Computed values

* IrCuGe2 in Pnnm: PET-MAD-S 1.6 (machine-learned potential) average volume per atom 15.8 Å³ per atom
* ordered AlP0.2As0.8 in R3m, No. 160, neutral point defect As_Al (site 2 of 5), pure-element reservoirs, 40-atom supercell: PET-OMat-S (machine-learned potential) formation enthalpy 2.12 eV